Calculated properties

a-InGaZnO (In:Ga:Zn = 2:1:3), Zn atom (bonded to 5 O; 3.71 Å from the defect) at an O vacancy (charge 0; the missing O was bonded to 2 In and 2 Zn; nearest metals Zn at 1.6 Å, In at 1.7 Å, In at 2.4 Å, Zn at 2.4 Å and Zn at 3.7 Å) / r2SCAN (remark: not checked against measurements; a learned potential made the glass; with the core hole its sign may differ) / ΔEB(Zn 1s, initial state) with respect to the pristine-film Zn average -0.20 eV / initial-state Zn 1s core-level binding energy shift relative to the same atom in the defect-free structure -0.05 eV
bare (110) face of molybdenum, tetrakis(dimethylamido)hafnium adsorbed on a full inhibitor layer of (dimethylamino)trimethylsilane (bound by SiMe3(NMe2) → SiC5H14N* + ½ H2; 2.0 per nm²), less one molecule per cell,, 1.54 nm² cell / optB88-vdW//r2SCAN+rVV10 (remark: not checked against measurements) / adsorption energy for molecular (undissociated) adsorption, negative if favourable -2.18 eV
ZrHfO4 (#7), (H_i–V_O) defect complex, polar orthorhombic phase, Hf and Zr in alternate (001) planes, charge +1, at a 3-fold site of O, C1 symmetry / HSE06 at r2SCAN's lattice (remark: the H fills the vacancy; the structure may be metastable in r2SCAN) / defect bond length d_H-Hf (shortest) 2.107 Å
HF adsorbed on the amorphous Al2O3 surface carrying 7.2 OH per square nanometre, coverage 0.90 per nm², reacted: split into F (on Al) and H (on O), 1 F-H bond opened / rev-vdW-DF2//r2SCAN+rVV10 (remark: not checked against measurements; one small patch, and a learned potential made the glass; the surface is metastable, as it has a lower form; other products may be lower) / reactive adsorption energy relative to the gas-phase molecule (negative = exothermic) -0.95 eV
the gas-phase reaction LaCp2(OtBu) → LaCp2 + OtBu / a collision-limit estimate on ωB97M-V//PBE0-D3(BJ) (remark: not checked against measurements) / upper-limit estimate of log10(k∞ / s⁻¹) at T = 200 °C -36.2 / upper-limit estimate of log10(k∞ / s⁻¹) at T = 300 °C -26.7 / upper-limit estimate of log10(k∞ / s⁻¹) at T = 400 °C -20.1
Mo at the hcp Ru (21-31) twin grain boundary, substituting for Ru 0.2 Å from the boundary plane, one solute atom per 0.93 nm² / r2SCAN (remark: this method missed its lab check) / impurity segregation energy with respect to the substitutional position in bulk Ru (negative = attractive) -0.19 eV
low-density non-crystalline InGaZnO4 (mass density 5.53 g/cm³), In atom (with a share of the trapped electrons; neighbours O at 2.18, 2.18, 2.22, 2.28 and 2.46 Å; nearest metal Zn at 2.89 Å; 3.85 Å from the defect) at interstitial H (charge -1; as a hydroxyl; nearest metals Ga at 2.3 Å, Zn at 2.4 Å, Zn at 2.7 Å, Ga at 2.8 Å and In at 2.9 Å) / r2SCAN ΔSCF (remark: not checked against measurements; a learned potential made the glass; metals trap two of the electrons, and in HSE06 such forms are almost never as stable as charge +1; without the cell's charged background, about 0.2 eV higher per unit of positive charge) / ΔBE(In 3d) relative to the In mean in the defect-free film -0.19 eV
clean platinum (111) versus OH-terminated amorphous SiO2 (4.1 OH/nm²), initial uptake of dicarbonyl(methylcyclopentadienyl)(nitrosyl)molybdenum with no inhibitor, precursor at 10 Pa / transition-state theory on optB88-vdW//r2SCAN+rVV10 (no better than guessing on published processes) (remark: r2SCAN+rVV10 missed its lab check on sticking probabilities; first steps on ideal surfaces, not a film's selectivity; one patch of a glass that a learned potential made; the limits are for a further step that takes 1 s or no time; the slab has a lower form; this approach missed its lab check on selectivity; uptake on Pt(111) may be too high) / lower bound on the uptake rate on Pt(111) relative to that on SiO2 at 150 °C, as log10 0.0 / upper bound for the uptake rate on Pt(111) relative to that on SiO2, as log10, at 150 °C 11.1
amorphous In-Zn oxide (In:Zn = 5:1), O atom (bonded to 3 In; 2.72 Å from the defect) at an O vacancy (charge +2; the missing O was bonded to 3 In and 1 Zn; nearest metals Zn at 2.5 Å, In at 2.6 Å, In at 2.7 Å, In at 2.7 Å and In at 3.0 Å) / r2SCAN (remark: such values missed their lab check; a learned potential made the glass) / ¹⁷O quadrupolar coupling constant C_Q 4.24 MHz / asymmetry parameter η of the electric field gradient tensor 0.68
the reaction CNH* → NH* + C* on W(110) / harmonic transition-state theory on rev-vdW-DF2 (remark: this method missed its lab check on barriers) / lg(k_fwd/s⁻¹) at 200 °C 3.6 / lg(k_fwd/s⁻¹) at 300 °C 5.3 / lg(k_fwd/s⁻¹) at 400 °C 6.4 / log10 of the reverse reaction rate per site in s⁻¹ at unit coverages and 300 °C -5.8
zinc-blende BP, C_B, neutral, 1 unpaired electron, 1e20 defects/cm³ / r2SCAN + T-matrix and Boltzmann transport (remark: this method missed its lab check; leaves out scattering by the defect's spin or reorientation; sensitive to a small gap between the defect's levels) / lattice thermal conductivity (T = 300 K, boundary mean free path Λb = 20 nm) 32.6 W/m-K / lattice thermal conductivity (T = 300 K, boundary mean free path Λb = 100 nm) 95.0 W/m-K / lattice thermal conductivity (T = 300 K, boundary mean free path Λb = 1000 nm) 232 W/m-K
adsorbate-free Cu (111) facet, Al atom (bonded to 2 C and Cl, and to 3 Cu of the surface) of intact adsorbed AlMe2Cl, coverage 1.14 per nm² / r2SCAN ΔSCF on r2SCAN+rVV10 geometries (remark: its lab check passed, but had no case like this; its calibration, in a metal, may not carry over) / Al 2p3/2 binding energy (referenced to the Fermi level, calibrated to one measured line) 72.56 eV